First-principles data

At the SCAN0 level, SnIn2MgO6 in R3 (uniaxial strain ε = +0.5% along [1-100]) shows a calculated smallest direct gap of 4.555 eV.
At the GLLB-SC level, CaMgS2 in R-3m shows a calculated band gap of 5.04 eV.